rhombohedral ordered In0.5Al0.5N [R-3m]; SevenNet-0 (machine-learned potential); atomic volume: 10.8 A^3/atom